DFT results

r2SCAN ΔSCF on r2SCAN+rVV10 geometries predicts that a Ru atom (bonded to 4 O, and to Ru of the surface) of intact adsorbed RuO4 on bare Ru(0001) surface (adsorbate coverage of 0.99 per nm²) (remark: its lab check passed, but had no case like this; partly dissociated, with a bond stretched by over 18%; at best metastable, as a reacted form is lower; less sure for a transition metal in a compound) has a Ru 3d5/2 BE (vs. E_F, one-point calibration to experiment) of 281.36 eV, an E_B(Ru 3d5/2) − E_B(substrate Ru 3d5/2) of 1.37 eV, a Ru 3d5/2 initial-state shift vs. the substrate line of 1.45 eV and a relaxation contribution to the Ru 3d5/2 chemical shift with respect to the substrate peak of -0.08 eV.